DFT results

[rev-vdW-DF2] RuH₂* + H* → RuH* + H₂* on Ru(0001) (remark: this method missed its lab check): activation energy E_a (reference: reactants adsorbed separately) = 1.03 eV
[optB88-vdW//rev-vdW-DF2] the reaction acac* + HCOOH* → Hacac* + HCOO* on Mo(111), Hacac: acetylacetone (enol), acac: acetylacetonate (remark: the same calculation in rev-vdW-DF2 missed its lab check): activation energy E_a (reference: reactants adsorbed separately) = 0.75 eV
[optB88-vdW//rev-vdW-DF2] reaction Rh(Cp)* + H* → Rh* + CpH* on Rh(111) (remark: the same calculation in rev-vdW-DF2 missed its lab check; the path may rise further; a lower path, on which other bonds change too, may exist; only an estimate, as no saddle converged): activation energy E_a (reference: reactants adsorbed separately) = 1.65 eV